Simulation summary

Mn2ZrO4 (P4122) | r2SCAN+U | net magnetization: 0.00 μB/atom
FeIn2AlO6 (P-6m2) | r2SCAN+U | net magnetization: 0.00 μB/atom
tetragonal Al2PrLaO6 (No. 121) | r2SCAN (remark: 4f moments left out) | net magnetization: 0.00 μB/atom
Fe3Co2 (R-3m) | r2SCAN | net magnetization: 2.43 μB/atom
monoclinic TiSeF8 (No. 14) | r2SCAN | net magnetization: 0.00 μB/atom
tetragonal BeFe2YSi (No. 107) | r2SCAN | net magnetization: 0.00 μB/atom
trigonal NiGeWO6 (No. 150) | r2SCAN+U (remark: the magnetic order is undecided) | net magnetization: 0.07 μB/atom
Pt3Ge5 (P21) | r2SCAN | net magnetization: 0.00 μB/atom
BiOsWO7 (P21) | HSE06 (remark: the magnetic order is undecided) | net magnetization: 0.00 μB/atom
monoclinic W4Ge3 (No. 11) | r2SCAN | net magnetization: 0.00 μB/atom
orthorhombic NbFeO2F4 (No. 65) | r2SCAN+U+rVV10 | net magnetization: 0.00 μB/atom
hexagonal PtKRb (No. 194) | r2SCAN | net magnetization: 0.00 μB/atom
monoclinic PdTe4 (No. 5) | r2SCAN+rVV10 | net magnetization: 0.00 μB/atom
monoclinic ZnNi2MoP3 (No. 11) | r2SCAN+rVV10 | net magnetization: 0.00 μB/atom
tetragonal VLaP2 (No. 129) | r2SCAN+rVV10 | net magnetization: 0.00 μB/atom
MgTi2CN2 (P-3m1) | r2SCAN | net magnetization: 0.00 μB/atom
CuC (P-3m1) | r2SCAN+rVV10 (remark: the magnetic order is undecided) | net magnetization: 0.01 μB/atom
CuTaWO7 (C2/m) | r2SCAN+rVV10 (remark: the magnetic order is undecided) | net magnetization: 0.19 μB/atom
cubic ordered InSb0.75As0.25 (No. 215) | r2SCAN+rVV10 | net magnetization: 0.00 μB/atom
tetragonal GaLiGeSiN4 (No. 82) | r2SCANh | net magnetization: 0.00 μB/atom
orthorhombic AlCu3O6 (No. 59) | r2SCAN | net magnetization: 0.00 μB/atom
NbSeO4 (P1) | r2SCAN+rVV10 | net magnetization: 0.00 μB/atom
rhombohedral CoB (No. 166) | r2SCAN | net magnetization: 0.00 μB/atom
monoclinic InMgF5 (No. 15) | r2SCAN | net magnetization: 0.00 μB/atom